compound & case & functional & remark & initial-state In 1s binding energy relative to the average for indium in the defect-free film [eV] & initial-state In 1s core-level binding energy shift relative to the same atom in the defect-free structure [eV] \\
\hline
a-InGaZnO (In:Ga:Zn = 1:1:4) & In atom (bonded to 6 O; 3.35 Å from the defect) at interstitial H (charge -1; as a hydroxyl; nearest metals Zn at 2.4 Å, Zn at 2.4 Å, Ga at 3.1 Å, In at 3.4 Å and Ga at 3.4 Å) & r2SCAN & not checked against measurements; a learned potential made the glass; metals trap two of the electrons, and in HSE06 such forms are almost never as stable as charge +1; without the cell's charged background, about 0.2 eV higher per unit of positive charge; with the core hole its sign may differ & 0.06 & 0.03 \\